Calculated properties

(2×2) phase of fcc-site O on Ir(111) at 1/4 ML coverage, Cl atom (bonded to Si, and to Ir of the surface) of intact adsorbed SiCl4, areal coverage of 0.98 per square nanometer; RPBE ΔSCF on r2SCAN+rVV10 geometries (remark: not checked against measurements; at best metastable, as a reacted form is lower); core-level Cl 2p3/2 binding-energy shift (relative to Cl bonded to Si in gaseous SiCl4, after adding the adsorbate-free surface's work function) -1.35 eV
Ru(0001) (clean surface), Cl atom (bonded to Hf, and to Ru of the surface; one of 3 alike) of intact adsorbed HfCl4, areal coverage of 0.99 per square nanometer; r2SCAN ΔSCF on r2SCAN+rVV10 geometries (remark: not checked against measurements); core-level Cl 2p3/2 binding-energy shift (relative to Cl bonded to Hf in gaseous HfCl4, after adding the adsorbate-free surface's work function) -2.51 eV; initial-state part of the Cl 2p3/2 shift (relative to Cl bonded to Hf in gaseous HfCl4, after adding the adsorbate-free surface's work function) 0.15 eV; final-state (screening) part of the Cl 2p3/2 shift (relative to Cl bonded to Hf in gaseous HfCl4, after adding the adsorbate-free surface's work function) -2.66 eV
Mo(110)-(2×1) with 0.5 ML of O in threefold hollow sites, Cl atom (bonded to 3 Mo of the surface) of reacted AlCl3 (split into AlCl2 (on O) and Cl (on Mo)), areal coverage of 0.89 per square nanometer; r2SCAN ΔSCF on r2SCAN+rVV10 geometries (remark: not checked against measurements; other products may be lower); core-level Cl 2p3/2 binding-energy shift (relative to Cl bonded to Al in gaseous AlCl3, after adding the adsorbate-free surface's work function) -2.36 eV; initial-state part of the Cl 2p3/2 shift (relative to Cl bonded to Al in gaseous AlCl3, after adding the adsorbate-free surface's work function) 0.97 eV; final-state (screening) part of the Cl 2p3/2 shift (relative to Cl bonded to Al in gaseous AlCl3, after adding the adsorbate-free surface's work function) -3.33 eV
clean RuAl(110), Cl atom (in Cl3MoO; bonded to Mo) of reacted MoOCl4 (split into Cl3MoO (on Al and Ru) and Cl (on Al and Ru)), areal coverage of 1.00 per square nanometer; RPBE ΔSCF on r2SCAN+rVV10 geometries (remark: not checked against measurements; other products may be lower); core-level Cl 2p3/2 binding-energy shift (relative to Cl bonded to Mo in gaseous MoOCl4, after adding the adsorbate-free surface's work function) -3.07 eV
amorphous Si3N4 with 4.3 NH2 and 4.3 NH per nm², Cl atom (bonded to Si; accepting 2 H bonds from N; one of 2 alike) of intact adsorbed SiCl4, coverage 0.86 per nm²; HSE06 ΔSCF on r2SCAN+rVV10 geometries (remark: not checked against measurements; one small patch, and a learned potential made the glass; the surface is metastable, as it has a lower form; a bond of the surface opens); core-level Cl 2p3/2 binding-energy shift (relative to Cl bonded to Si in gaseous SiCl4) -4.79 eV
α-cristobalite SiO2(101) with 4.9 single silanols per nm², Cl atom (in Cl2HOSi; bonded to Si; one of 2 alike) of the adsorbed product of the step O-SiCl3* + H2O → O-SiCl2(OH)* + HCl (earlier: SiCl4 binds at O-H and loses Cl as HCl), coverage 0.61 per nm²; PBEsol ΔSCF on r2SCAN+rVV10 geometries (remark: not checked against measurements; the product may have lower forms); core-level Cl 2p3/2 binding-energy shift (relative to Cl bonded to Si in gaseous SiCl4) -0.85 eV
bare NiSi(010), in the setting Pnma, whose b is the shortest axis, Cl atom (bonded to Si, and to Ni of the surface; one of 2 alike) of intact adsorbed SiCl4, coverage 0.89 per nm²; PBEsol ΔSCF on r2SCAN+rVV10 geometries (remark: not checked against measurements; the thin slab distorts; the surface is metastable, as it has a lower form; at best metastable, as a reacted form is lower); core-level Cl 2p3/2 binding-energy shift (relative to Cl bonded to Si in gaseous SiCl4, after adding the adsorbate-free surface's work function) -3.46 eV
adsorbate-free Si(100) with buckled Si-Si dimers in a p(2×2) arrangement, Cl atom (bonded to Si; Cl-Si 2.26 Å) of intact adsorbed Si2Cl6, areal coverage of 0.85 per square nanometer; PBEsol ΔSCF on r2SCAN+rVV10 geometries (remark: not checked against measurements; at best metastable, as a reacted form is lower); core-level Cl 2p3/2 binding-energy shift (relative to Cl bonded to Si in gaseous Si2Cl6) -3.30 eV
clean (001)-oriented C54 TiSi2 surface, Cl atom (bonded to Si) of intact adsorbed SiHCl3, areal coverage of 0.64 per square nanometer; r2SCAN ΔSCF on r2SCAN+rVV10 geometries (remark: not checked against measurements; the thin slab distorts; the surface is metastable, as it has a lower form; at best metastable, as a reacted form is lower; a charge-transfer final state, so the main line may lie higher); core-level Cl 2p3/2 binding-energy shift (relative to Cl bonded to Si in gaseous SiHCl3, after adding the adsorbate-free surface's work function) -1.63 eV; final-state (screening) part of the Cl 2p3/2 shift (relative to Cl bonded to Si in gaseous SiHCl3, after adding the adsorbate-free surface's work function) -2.15 eV
hydroxylated monoclinic HfO2(-111) surface (2.3 terminal OH/nm², 2.3 bridging OH/nm²), Cl atom (in Cl5Si2; bonded to Si; Cl-Si 2.17 Å) of reacted Si2Cl6 (split into Cl5Si2 (on Hf and O) and Cl (on Hf)), areal coverage of 0.76 per square nanometer; HSE06 ΔSCF on r2SCAN+rVV10 geometries (remark: not checked against measurements; other products may be lower); core-level Cl 2p3/2 binding-energy shift (relative to Cl bonded to Si in gaseous Si2Cl6) -3.15 eV
hydroxylated α-Al2O3(0001) slab carrying 15.3 bridging OH groups per square nanometer of surface, Cl atom (bonded to Si; accepting an H bond from O; one of 2 alike) of intact adsorbed SiCl2, areal coverage of 0.73 per square nanometer; r2SCAN ΔSCF on r2SCAN+rVV10 geometries (remark: not checked against measurements); core-level Cl 2p3/2 binding-energy shift (relative to Cl bonded to Si in gaseous SiCl2) -2.94 eV; initial-state part of the Cl 2p3/2 shift (relative to Cl bonded to Si in gaseous SiCl2) -1.89 eV; final-state (screening) part of the Cl 2p3/2 shift (relative to Cl bonded to Si in gaseous SiCl2) -1.05 eV
bare amorphous InGaZnO4, Cl atom (bonded to Hf, and to Ga of the surface) of intact adsorbed HfCl4, coverage 0.86 per nm²; r2SCAN ΔSCF on r2SCAN+rVV10 geometries (remark: not checked against measurements; one small patch, and a learned potential made the glass); core-level Cl 2p3/2 binding-energy shift (relative to Cl bonded to Hf in gaseous HfCl4) -1.39 eV; initial-state part of the Cl 2p3/2 shift (relative to Cl bonded to Hf in gaseous HfCl4) -0.11 eV; final-state (screening) part of the Cl 2p3/2 shift (relative to Cl bonded to Hf in gaseous HfCl4) -1.28 eV